Formula; Symmetry; Case; Functional; Remark; Result
SnAu2F8 (tin gold fluoride); P-1, #2; -; r²SCAN+D3(BJ)-ATM; doubtful; harmonic mean of the directional hole effective masses 5.891 m0
Li3VS3Se; R3m, #160; -; HSEsol; -; median optical transition energy 5.877 eV
Ti2Ta2C3 (titanium tantalum carbide); P-1, #2; Ta-site Sc (Sc_Ta), 1-in-8 replacement; HSE; -; D(E) averaged from about 0.4 eV below to about 0.4 eV above EF 0.222 states/eV per atom
HfSnS4; P-3m1; Al substituting for Sn, 25% Al; r²SCAN+D3(BJ); -; "unit cell dimension a 3.627 Å; unit-cell parameter c 23.20 Å; doped-site bond distance d_avg, averaged over the 6 nearest neighbours 2.412 Å; ΔV_atom/V_atom -2.451 %"
RbNaMgO2 (rubidium sodium magnesium oxide); -; (001)-oriented film, around 9 Å in thickness, indices relative to the ordered structure's axes, outermost Rb exchanged for Cs; GGA-PBEsol; -; E_vac − E_VBM 3.17 eV
Au-Sn-Bi compound Au3SnBi3; -; (10-11)-oriented film, around 14 Å in thickness, indices relative to the ordered structure's axes, outermost Bi exchanged for Sb; r²SCAN; -; workfunction 4.48 eV
Ba-Sr-Zn compound BaSr3Zn2; C2/m, #12; neutral H interstitial (H_i), simulation box of 36 atoms; SOGGA; -; D(E) averaged from about 0.4 eV below to about 0.4 eV above EF 1.170 states/eV per atom
Fe-Rh-Au compound Fe2RhAu; I4/mmm, #139; -; GGA-PBEsol; -; "D(E) averaged from about 0.2 eV below to about 0.2 eV above EF 0.683 states/eV per atom; ⟨vF⟩ 4.011 10⁵ m/s; spin polarization near the Fermi level -38.20 %; largest atomic spin magnetic moment 2.836 μ_B"